Computed values

Compound, Space group, Case, Method, Remark, Result
Sc6Al2CO, "Fm-3m, no. 225", "neutral vacancy on the scandium sublattice, 30-atom cell", DFT (r2SCAN), -, density of states N(E) averaged over approximately E_F ± 0.4 eV 0.431 states/eV per atom
RuCoAl, "F-43m, no. 216", -, DFT (r2SCAN), -, density of states N(E) averaged over approximately E_F ± 0.4 eV 0.613 states/eV per atom; spin polarisation near the Fermi level -38.13 %; largest atomic spin magnetic moment 2.057 Bohr magnetons
Mg5Sb, "Cmmm, no. 65", "tin on the magnesium site (site 2 of 3), 1 in 30", hybrid DFT (HSE06), -, density of states N(E) averaged over approximately E_F ± 0.4 eV 0.358 states/eV per atom
Ba4Ca8Al3Pb, "Cm, no. 8", -, r2SCAN+rVV10, -, density of states N(E) averaged over approximately E_F ± 0.4 eV 0.805 states/eV per atom
Ba2CaReO6, I4/m, "Ta substituting for Re, 1 in 4", WC, -, density of states N(E) averaged over approximately E_F ± 0.4 eV 0.339 states/eV per atom
Zr2IrCo, "R-3m, no. 166", "neutral vacancy on the zirconium sublattice, 32-atom cell", DFT (r2SCAN), -, density of states N(E) averaged over approximately E_F ± 0.4 eV 0.511 states/eV per atom; spin polarisation near the Fermi level 1.75 %; total spin moment per cell 0.222 Bohr magnetons; largest atomic spin magnetic moment 1.676 Bohr magnetons
MoSi3C4, P1, "neutral C vacancy (site 2 of 4), 32-atom cell", vdW-DF-C09, "doubtful: the cells may differ in a second way, such as a distortion that only some of them made, so their differences needn't come from the stated change", density of states N(E) averaged over approximately E_F ± 0.4 eV 0.288 states/eV per atom
hcp Co, P63/mmc, "Re substituting for Co, 1 in 36", WC, -, density of states N(E) averaged over approximately E_F ± 0.4 eV 1.060 states/eV per atom; spin polarisation near the Fermi level -32.49 %; total spin moment per cell 50.45 Bohr magnetons; largest atomic spin magnetic moment 1.654 Bohr magnetons
Ba3SrMg4, P4/mmm, -, WC, -, density of states N(E) averaged over approximately E_F ± 0.4 eV 0.880 states/eV per atom
GaGeSb, "P-3m1, no. 164", "neutral antimony-on-germanium antisite defect, 24-atom cell", DFT-PBEsol, -, density of states N(E) averaged over approximately E_F ± 0.4 eV 0.176 states/eV per atom
Rh2Al5, "P6_3/mmc, no. 194", "titanium on the rhodium site (12-fold site), 1 in 8", DFT (LDA), -, density of states N(E) averaged over approximately E_F ± 0.4 eV 0.340 states/eV per atom
D022 NbAl3, I4/mmm, "In substituting for Al (site 2 of 2), 2.08% In", optPBE-vdW, -, density of states N(E) averaged over approximately E_F ± 0.4 eV 0.180 states/eV per atom
Sc2Pt4ZnSi3, "P-4m2, no. 115", -, DFT (r2SCAN), -, density of states N(E) averaged over approximately E_F ± 0.4 eV 0.519 states/eV per atom
CeRu2P2, "I4/mmm, no. 139", "neutral vacancy on the ruthenium sublattice, 25-atom cell", DFT-PBEsol, doubtful, density of states N(E) averaged over approximately E_F ± 0.4 eV 1.460 states/eV per atom
Ba2TiMoO6, "Fm-3m, no. 225", "neutral vacancy on the titanium sublattice, 40-atom cell", DFT-PBEsol, doubtful, density of states N(E) averaged over approximately E_F ± 0.4 eV 0.217 states/eV per atom
Ca2Ni2GaC, "Immm, no. 71", "neutral vacancy on the carbon sublattice, 24-atom cell", r2SCAN+rVV10, -, density of states N(E) averaged over approximately E_F ± 0.4 eV 0.448 states/eV per atom
L12 trinickel silicide, -, "cadmium on the silicon site, 1 in 8", SG4, -, density of states N(E) averaged over approximately E_F ± 0.4 eV 0.821 states/eV per atom
LaAu2Ge2, "P4/nmm, no. 129", -, HISS, -, density of states N(E) averaged over approximately E_F ± 0.4 eV 0.279 states/eV per atom
Ta7WC4, Pm, "neutral Ta vacancy (site 3 of 7), 24-atom cell", hybrid DFT (HSE06), -, density of states N(E) averaged over approximately E_F ± 0.4 eV 0.271 states/eV per atom
HfPtSi2, "Pmn2_1, no. 31", "neutral vacancy on the platinum sublattice, 32-atom cell", DFT (r2SCAN), -, density of states N(E) averaged over approximately E_F ± 0.4 eV 0.332 states/eV per atom
Ba4La3YTe8, "R-3m, no. 166", -, vdW-DF3-opt1, -, density of states N(E) averaged over approximately E_F ± 0.4 eV 0.511 states/eV per atom
VRh, P4/mmm, "Cd substituting for Rh, 1 in 16", hybrid DFT (HSE06), -, density of states N(E) averaged over approximately E_F ± 0.4 eV 0.628 states/eV per atom
ordered In0.75Al0.25As, "R-3m, no. 166", -, optB88-vdW, -, density of states N(E) averaged over approximately E_F ± 0.4 eV 0.479 states/eV per atom
HfNi2Si2, "I4/mmm, no. 139", -, vdW-DF-cx, -, density of states N(E) averaged over approximately E_F ± 0.4 eV 0.561 states/eV per atom
W2Nb2VCr3C6, "Pm, no. 6", -, DFT (r2SCAN), -, density of states N(E) averaged over approximately E_F ± 0.4 eV 0.632 states/eV per atom
Sr2ZnGa4Ge3, "P-4m2, no. 115", "neutral interstitial zinc, 40-atom cell", SOGGA, -, density of states N(E) averaged over approximately E_F ± 0.4 eV 0.331 states/eV per atom
WRhPt14, "P4/mmm, no. 123", -, DFT (r2SCAN), -, density of states N(E) averaged over approximately E_F ± 0.4 eV 1.151 states/eV per atom
D0c Pt3Al, -, -, DFT-PBEsol, -, density of states N(E) averaged over approximately E_F ± 0.4 eV 0.509 states/eV per atom
gamma-Ag9In4, -, "neutral interstitial silver, 52-atom cell", hybrid DFT (HSE06), doubtful, density of states N(E) averaged over approximately E_F ± 0.4 eV 0.223 states/eV per atom
Fe7GaN2, "Fm-3m, no. 225", "oxygen on the nitrogen site, 1 in 8", DFT-PBEsol, -, density of states N(E) averaged over approximately E_F ± 0.4 eV 1.121 states/eV per atom; spin polarisation near the Fermi level -19.66 %; total spin moment per cell 45.23 Bohr magnetons; largest atomic spin magnetic moment 2.975 Bohr magnetons
Nb3S4, "P6_3/m, no. 176", "gallium on the niobium site, 1 in 12", r2SCAN+D3(BJ)-ATM, -, density of states N(E) averaged over approximately E_F ± 0.4 eV 0.323 states/eV per atom
L12 VCo3, -, "germanium on the cobalt site, 1 in 24", DFT (r2SCAN), -, density of states N(E) averaged over approximately E_F ± 0.4 eV 0.764 states/eV per atom